Computed values

## tetragonal TaVO4 (I-4m2, tetragonal), biaxially strained by -2% in the (110) plane
DFT-PBEsol results
strain normal to the (110) plane: 2.150 %

## tetragonal NiCo5Ti4 (P4/mmm, tetragonal), biaxially strained by -0.5% in the (110) plane
DFT-PBEsol results
strain normal to the (110) plane: 0.411 %

## tetragonal NiCo2Mo2 (I4/mmm, tetragonal), biaxially strained by +2.25% in the (110) plane
DFT-PBEsol results
strain normal to the (110) plane: -3.406 %

## tetragonal K2HF (P4/mmm, tetragonal), biaxially strained by +3% in the (110) plane
DFT-PBEsol results
strain normal to the (110) plane: -1.196 %

## tetragonal Hf2LaNaO6 (I-42m, tetragonal), biaxially strained by -1% in the (110) plane
DFT-r2SCAN results
strain normal to the (110) plane: 0.588 %

## Fe2Co3Ni3 (P4mm), +4.5% biaxial strain in the (110) plane
DFT-PBEsol results
strain normal to the (110) plane: -2.542 %

## La3FeAl2O9 (P4/mmm), +2% biaxial strain in the (110) plane
DFT-PBEsol results
strain normal to the (110) plane: -1.210 %

## tetragonal manganese selenide (I-4m2, tetragonal), biaxially strained by -2.4% in the (110) plane
DFT-PBE results
strain normal to the (110) plane: 3.277 %

## Sr2TiNbO6 (P4/mmm), +0.8% biaxial strain in the (110) plane
DFT-PBEsol results
strain normal to the (110) plane: -0.410 %

## tetragonal niobium phosphide (I4_1md, tetragonal), biaxially strained by -0.75% in the (110) plane
DFT-PBEsol results
strain normal to the (110) plane: 0.347 %

## tetragonal AlGa2P3 (I-4m2, tetragonal), biaxially strained by -1% in the (110) plane
DFT-PBEsol results
strain normal to the (110) plane: 0.936 %

## Pb2HfNbO6 (P4/mmm), -1.2% biaxial strain in the (110) plane
DFT-PBEsol results
strain normal to the (110) plane: 0.829 %

## tetragonal BaNa2NBr (P4/mmm, tetragonal), biaxially strained by +3% in the (110) plane
DFT-PBEsol results
strain normal to the (110) plane: -1.159 %

## tetragonal Al2NiRu (P4/mmm, tetragonal), biaxially strained by +1% in the (110) plane
DFT-PBEsol results
strain normal to the (110) plane: -0.586 %

## tetragonal GaMoAs (I4mm, tetragonal), biaxially strained by +1.6% in the (110) plane
DFT-PBEsol results
strain normal to the (110) plane: -0.589 %

## CdMgZn2Se4 (P-42m), +2.4% biaxial strain in the (110) plane
DFT-PBE results
strain normal to the (110) plane: -1.787 %

## tetragonal LaSbTe (P4/nmm, tetragonal), biaxially strained by -1.6% in the (110) plane
DFT-PBE results
strain normal to the (110) plane: 0.602 %

## tetragonal Cd2SSe (P-4m2, tetragonal), biaxially strained by +1.5% in the (110) plane
DFT-PBE results
strain normal to the (110) plane: -2.119 %

## Cu6PtGa (P4/mmm), -2% biaxial strain in the (110) plane
DFT-PBE results
strain normal to the (110) plane: 2.255 %

## tetragonal potassium bifluoride (I4/mcm, tetragonal), biaxially strained by +2.4% in the (110) plane
DFT (LDA) results
strain normal to the (110) plane: -1.505 %

## Rb2CaH4 (I4/mmm), -3% biaxial strain in the (110) plane
DFT-r2SCAN results
strain normal to the (110) plane: 1.528 %

## tetragonal barium peroxide (I4/mmm, tetragonal), biaxially strained by -2% in the (110) plane
DFT-PBE results
strain normal to the (110) plane: 1.355 %

## tetragonal Al5P3As2 (I-4m2, tetragonal), biaxially strained by -2.25% in the (110) plane
DFT-r2SCAN results
strain normal to the (110) plane: 2.116 %

## tetragonal Nb2HfN3 (I4/mmm, tetragonal), biaxially strained by +1.5% in the (110) plane
DFT-r2SCAN results
strain normal to the (110) plane: -0.563 %